First-principles data

formula	symmetry	system	theory	density of states within about 0.4 eV of the Fermi level [states/eV per atom]
Pt2 Se3 Te1	P1, no. 1	neutral platinum vacancy (next to 3 Se and 3 Te), supercell of 36 atoms	HSE06+D3(BJ)	0.189